| crystal | space group | method | net magnetization [μB per atom] |
|---|---|---|---|
| cubic ZnCu2O4 | Fd-3m, cubic | HSE12s | 0.6 |